First-principles data

PBEsol on HSE06 geometries gives a Na dopant on a Ga site in GaN (charge 0, spin 1, about Cs symmetry, nucleus: Ga with 4 N at 1.89 to 1.98 Å, 4.8 Å from the atom with the most spin, mean of 3 alike) (remark: the isotropic part lacks core polarization) a ⁶⁹Ga isotropic hyperfine coupling of -12.4 MHz and a b(⁶⁹Ga) (axial hf term, A∥ = a + 2b) of 0.82 MHz.